DFT results

| crystal | symmetry | case | functional | average distance from the dopant site to its 11 nearest neighbors [Å] | lattice volume change on a per-atom basis [%] |
|---|---|---|---|---|---|
| Ni2In3 | P-3m1 | Na substituting for In (11-fold site), 1 in 27 | r²SCAN | 2.926 | 0.206 |
| delta-Pd₂Al₃ | P3̄m1 | Sb substituting for Pd, 1 out of 12 | r²SCAN | 2.879 | 3.055 |